First-principles data

With transition-state theory on ωB97M-V//r2SCAN+rVV10, we obtain for the reaction GaCH3(g) + H* → GaH(CH3)* (insertion in a surface bond) at a surface Ga atom on GaN(0001):H (0.75 ML H coverage, 1.05 nm² surface cell) (remark: not checked against measurements) a log10 of the reaction rate per free site in s⁻¹ from the gas at 1 Torr and 700 °C of 3.7, a log10 of the reaction rate per free site in s⁻¹ from the gas at 1 Torr and 900 °C of 3.4, a log10 of the reaction rate per free site in s⁻¹ from the gas at 1 Torr and 1100 °C of 3.3, a log10 of the rate coefficient in s⁻¹ for crossing the barrier out of the adsorbed state at 700 °C of 4.2, a log10 of the rate coefficient in s⁻¹ for crossing the barrier out of the adsorbed state at 900 °C of 5.7 and a log10 of the rate coefficient in s⁻¹ for crossing the barrier out of the adsorbed state at 1100 °C of 6.8.
With scalar-relativistic ωB97M-V, we obtain for an isolated pair of neutral P and Au atoms (lowest electronic state found, relative to the separate atoms) (remark: not checked against measurements) an energy relative to the separated atoms at R = 0.6 Å of 935.9 eV, an energy relative to the separated atoms at R = 0.7 Å of 557.1 eV, an energy relative to the separated atoms at R = 0.8 Å of 343.4 eV, an energy relative to the separated atoms at R = 0.9 Å of 211.6 eV, an energy relative to the separated atoms at R = 1 Å of 130.5 eV and an energy relative to the separated atoms at R = 1.1 Å of 80.63 eV.
With rev-vdW-DF2//r2SCAN+rVV10, we obtain for the reaction Ga(CH3)3(g) → Ga(CH3)2* + CH3* (dissociative adsorption; Ga(CH3)2 goes to the Si rest atom and CH3 to the Si adatom) at an adatom and the nearest rest atom (bare Si and bare Si) on clean Si(111)-2×2 with adatoms (1.54 nm² cell) (remark: r2SCAN+rVV10 missed its lab check on barriers) a transition-state energy above the adsorbed reactants of 0.19 eV, a ΔE_TS (vs. separated reactants) of -0.79 eV and a reverse activation energy of 1.54 eV.
Calculations on the gas-phase reaction CH2CCHC(CH2)OH → CH2CCHCCH + H2O with r2SCAN+rVV10//PBE0-D3(BJ) (remark: not checked against measurements) yield a 298 K enthalpy of reaction of 152.6 kJ/mol.